{"formula": "LiZnIn7Te8", "sg": "R3m, no. 160", "xc": "r2SCAN+rVV10", "mass per unit volume [g/cm^3]": 5.53, "E_hull (compound itself excluded from the hull) [meV/atom]": 22, "cohesive energy of the solid [eV per atom]": 2.94}
{"formula": "Ti5Nb3B8C4", "sg": "R3m, no. 160", "case": "spin polarisation off", "xc": "DFT (r2SCAN)", "mass per unit volume [g/cm^3]": 5.71, "cohesive energy of the solid [eV per atom]": 7.07, "electronic density of states at the Fermi level N(EF) [per eV per atom]": 0.225}
{"formula": "HfRuIrIn", "sg": "P42/mmc", "xc": "DFT (r2SCAN)", "mass per unit volume [g/cm^3]": 14.61, "E_hull (compound itself excluded from the hull) [meV/atom]": 14, "cohesive energy of the solid [eV per atom]": 6.23, "electronic density of states at the Fermi level N(EF) [per eV per atom]": 0.17}
{"formula": "ScTi2Si6", "sg": "Cmcm", "xc": "DFT (r2SCAN)", "mass per unit volume [g/cm^3]": 3.81, "E_hull (compound itself excluded from the hull) [meV/atom]": 26, "cohesive energy of the solid [eV per atom]": 5.13, "electronic density of states at the Fermi level N(EF) [per eV per atom]": 0.29}
{"formula": "NaPd3AsP5", "sg": "C2/c", "xc": "DFT (r2SCAN)", "mass per unit volume [g/cm^3]": 5.41, "E_hull (compound itself excluded from the hull) [meV/atom]": 27, "cohesive energy of the solid [eV per atom]": 3.80}
{"formula": "YCu2Al5", "sg": "Immm, no. 71", "xc": "DFT (r2SCAN)", "mass per unit volume [g/cm^3]": 4.37, "E_hull (compound itself excluded from the hull) [meV/atom]": 12, "cohesive energy of the solid [eV per atom]": 4.11, "electronic density of states at the Fermi level N(EF) [per eV per atom]": 0.27}
{"formula": "Hf3N4", "sg": "P2/c", "xc": "DFT (r2SCAN)", "mass per unit volume [g/cm^3]": 10.65, "E_hull (compound itself excluded from the hull) [meV/atom]": 84, "cohesive energy of the solid [eV per atom]": 7.25, "experiment": "Hf3N4 (cubic (c-Hf3N4), I-43d): density = 13.06 g/cm³"}
{"formula": "CuIn3Se5", "sg": "P21", "xc": "r2SCAN+rVV10", "mass per unit volume [g/cm^3]": 5.55, "E_hull (compound itself excluded from the hull) [meV/atom]": 28, "cohesive energy of the solid [eV per atom]": 3.43}